Computed values

Calculations on the Si-O bond-breaking step for hydridosilsesquioxane (cluster model SiH(OSiH3)2-OSiH3) reacting with the HF/H3O⁺ pair in water (explicit solvation by 3 extra waters, 1 molar etchant in preassociated form, associative channel) with LC-ωPBE-D3(BJ)/SMD//B3LYP-D4 (remark: this method missed its lab check; the change with temperature is unreliable) yield a log10 k (Eyring, per bond, k in s⁻¹, 80 °C, 1 M preassociated etchant) of -0.4.
With DD-PBE0, we obtain for self-trapped holes (a peroxide at charge +2) in amorphous In-Ga-Zn oxide (In:Ga:Zn = 1:3:6) (on atoms within a few Å of an O site at the top of the valence band, originally bonded to Zn at 1.87 Å, Zn at 1.91 Å, Zn at 1.92 Å) (remark: a learned potential made the glass; not checked against measurements, and a related check on crystals missed; one site in one model) a trap depth E_c − E_t (0/+2) of 2.59 eV and a trap level E_t − E_v (0/+2) of 0.84 eV.